Computed values

formula & symmetry & case & method & average O–Ca bond length over 4 bonds to the defect O [Å] \\
\hline
CaF2 & Fm-3m & O on F's site, charge -1, Td symmetry & HSE06 at r²SCAN's lattice & 2.210 \\